First-principles data

crystal & symmetry & theory & remark & mixing energy relative to In3GaTeSe3 and In3AlTeSe3 in the P3m1 structure [meV/atom] \\
\hline
In9Al2GaTe3Se9 & P31m & LDA & doubtful: it includes the strain energy of another functional's geometry & -0.792 \\
AlGa2In9Se9Te3 & P31m & LDA & doubtful: it includes the strain energy of another functional's geometry & -0.472 \\